non-polar orthorhombic (Pbcn) HfO2 with Zr on 25% of the cation sites, with the dopants filling adjacent cation planes in turn, normal to the polar phase's c axis, no applied stress or strain, modeled with a Hf₂₄Zr₈O₆₄ cell by r2SCAN (remark: not checked against measurements) → E − E_Pca2_1 33.4 meV per formula unit